First-principles data

Q: What does PBEsol give for Cd6S5Se in Pmmm, No. 47?
A: The theoretical gap between the highest occupied and lowest unoccupied levels is 0.000 eV.

Task: estimate the rVV10 result for sulfur-site chromium (Cr_S) in GaS in R-3m, No. 166 (x_Cr = 25%).
Answer: theoretical gap between the highest occupied and lowest unoccupied levels 0.000 eV

Q: What does HSE06 give for KRbU2O6 in Fm-3m?
A: The theoretical gap between the highest occupied and lowest unoccupied levels is 3.445 eV and the highest spin magnetic moment among all atomic sites is 1.068 Bohr magnetons.

Q: What does MS0 give for WMoSTe3 in P3m1, No. 156?
A: The theoretical gap between the highest occupied and lowest unoccupied levels is 0.018 eV.

Q: What does PBEsol give for nitrogen-site carbon (C_N) (site 3 of 4) in ordered Sc0.875Al0.125N in P2/m, No. 10 (1 out of 16)?
A: The theoretical gap between the highest occupied and lowest unoccupied levels is 0.000 eV.

Task: estimate the r2SCAN0 result for tantalum-site bismuth (Bi_Ta) (site 3 of 3) in Ta3Nb2V2N7 in P3m1, No. 156 (x_Bi = 16.7%).
Answer: theoretical gap between the highest occupied and lowest unoccupied levels 0.000 eV, total magnetization of the cell 0.000 Bohr magnetons and highest spin magnetic moment among all atomic sites 0.034 Bohr magnetons

Task: estimate the LDA result for sulfur-site iodine (I_S) (4-fold site) in chalcostibite CuSbS2 in Pnma, No. 62 (x_I = 12.5%).
Answer: theoretical gap between the highest occupied and lowest unoccupied levels 0.000 eV

Q: What does PBEsol give for ordered Mg0.75Hg0.25S in Cmmm, No. 65?
A: The theoretical gap between the highest occupied and lowest unoccupied levels is 0.169 eV.

Task: estimate the HSE06 result for a neutral Na vacancy in post-perovskite NaZnF3 in Cmcm (30-atom cell).
Answer: theoretical gap between the highest occupied and lowest unoccupied levels 0.000 eV and highest spin magnetic moment among all atomic sites 0.094 Bohr magnetons

Task: estimate the HSE06 result for bismuth-site arsenic (As_Bi) in SrAuBi in P63/mmc, No. 194 (1 out of 8).
Answer: theoretical gap between the highest occupied and lowest unoccupied levels 0.000 eV

Task: estimate the HSE06 result for uranium-site tungsten (W_U) in LiCaUF8 in I-4, No. 82 (1 out of 4).
Answer: theoretical gap between the highest occupied and lowest unoccupied levels 0.687 eV, total magnetization of the cell 4 Bohr magnetons and highest spin magnetic moment among all atomic sites 0.870 Bohr magnetons

Q: What does SOGGA give for Pb2SnSe2Te in P-3m1, No. 164?
A: The theoretical gap between the highest occupied and lowest unoccupied levels is 0.085 eV.

Task: estimate the PBEsol result for a neutral silicon interstitial (Si_i) in SnSi5Ge6 in P2, No. 3 (simulation box of 24 atoms).
Answer: theoretical gap between the highest occupied and lowest unoccupied levels 0.000 eV

Task: estimate the HSE03 result for tellurium-site antimony (Sb_Te) (site 1 of 3) in Cd4Hg4S5Te3 in Pm, No. 6 (1 out of 6).
Answer: theoretical gap between the highest occupied and lowest unoccupied levels 0.000 eV

Q: What does r²SCAN give for a neutral Sb vacancy (next to 1 Al and 3 In) in InAl2As2Sb in P3m1 (48-atom cell)?
A: The theoretical gap between the highest occupied and lowest unoccupied levels is 0.000 eV.

Q: What does LDA give for N substituting for O (3-fold site) in NaLa2C3O9F in P-6m2 (1 in 27)?
A: The theoretical gap between the highest occupied and lowest unoccupied levels is 1.023 eV.

Task: estimate the r2SCAN+rVV10 result for a neutral arsenic vacancy defect (Vac_As) (site 1 of 5) in Ga4B2As5Sb in P3m1, No. 156 (simulation box of 36 atoms).
Answer: theoretical gap between the highest occupied and lowest unoccupied levels 0.000 eV

Q: What does MS-PBEl give for a neutral Sb vacancy (site 6 of 8) in In5Al3Sb8 in Cm (48-atom cell)?
A: The theoretical gap between the highest occupied and lowest unoccupied levels is 0.000 eV.

Q: What does HSE06 give for Mo substituting for Sr in tetragonal SrHfO3 in I4/mcm (1 in 8) (remark: doubtful: the cell's symmetry or starting geometry may have kept it from a lower structure)?
A: The theoretical gap between the highest occupied and lowest unoccupied levels is 1.871 eV.

Task: estimate the r2SCAN+D3(BJ) result for a neutral Al-on-Ga antisite in GaAl3N3P in Amm2 (64-atom cell).
Answer: theoretical gap between the highest occupied and lowest unoccupied levels 0.000 eV

Q: What does LDA give for titanium-site iron (Fe_Ti) in 1T-TiS2 in P-3m1, No. 164 (1 out of 9) (remark: doubtful: the moment doesn't fit the electron count, so bands are partly filled on this k-mesh)?
A: The theoretical gap between the highest occupied and lowest unoccupied levels is 0.000 eV.

Task: estimate the r²SCAN result for tin-site tungsten (W_Sn) in Cu3Au-type Pd3Sn (1 out of 8).
Answer: theoretical gap between the highest occupied and lowest unoccupied levels 0.000 eV

Q: What does r2SCAN+SOC give for As substituting for Cu in Cu2ZnSnSe4 in I-42m (1 in 10)?
A: The theoretical gap between the highest occupied and lowest unoccupied levels is 0.000 eV.

Task: estimate the r2SCAN+D3(BJ)-ATM result for mercury-site silver (Ag_Hg) (site 2 of 3) in ordered Hg0.6Zn0.4Se in Cm, No. 8 (1 out of 9) (remark: doubtful: the moment doesn't fit the electron count, so bands are partly filled on this k-mesh).
Answer: theoretical gap between the highest occupied and lowest unoccupied levels 0.000 eV